At the RPBE on r2SCAN+rVV10 geometries level, a single Ti atom on unsupported pristine single-layer graphene at 4% equibiaxial tensile strain (remark: not checked against measurements) shows a permeation barrier across the sheet, referenced to the landing site of 5.52 eV.